Crystal, Case, Theory, Remark, Antisite segregation energy to the free NiSi₂ fracture surface relative to a substitutional site in bulk NiSi₂ (negative if bound) [eV]
Ni substituting for Si at the metastable form of the coincidence interface of Si-terminated NiSi2(111) with O-terminated α-quartz SiO2(0001), "one antisite atom per 0.88 nm², matched at 7:4 surface cells, rotated by 19.1°, SiO2 strained by 2.4% and 2.4%", r2SCAN, "not checked against measurements; an idealized interface, with no sites tried inside the SiO2; the partner has distorted; the clean interface may be only metastable; the fracture surfaces are metastable; the conductor would break within itself first; the bare oxygen-rich face may have a lower form", -0.40